We ran r2SCAN+rVV10 on triclinic C₄H₄O₂ [P1̄, No. 2] and found that its ratio of bulk modulus to shear modulus is 2.38, its vl is 3.78 km/s, its vt is 1.96 km/s, its average speed of sound is 2.20 km/s, its Debye temperature is 308 K and its glass limit of κ_lat is 0.95 W/(m K). When tetragonal Sr-Au-Ga-Al compound SrAu₄GaAl₈ [P4mm, No. 99] is calculated with DFT (r2SCAN) (remark: metallic, and in good metals electrons carry most of the heat), the ratio of bulk modulus to shear modulus is 2.25, the vl is 4.68 km/s, the vt is 2.47 km/s, the average speed of sound is 2.76 km/s, the Debye temperature is 308 K and the glass limit of κ_lat is 0.75 W/(m K).